## silylated α-cristobalite SiO2(101) (OSiMe3 coverage 2.4 nm⁻², OH coverage 2.4 nm⁻²), band of the symmetric C-H stretch of CH3 bonded to Si (the lower in wavenumber of 2 such; one mode per cell) at the reacting site after the step O-H* + HfCl4 → O-HfCl3* + HCl, 1.6 nm² supercell
rev-vdW-DF2 results
remark: one of several forms of this termination; the product may have lower forms
average interatomic distance in the bonds that stretch: 1.108 Å